Te2O5 (ditellurium pentoxide) (P21/c, monoclinic); HSE06; lattice thermal conductivity (LTC) along the highest-LTC direction, HSE06-BTE, 300 K 7.77 W m⁻¹ K⁻¹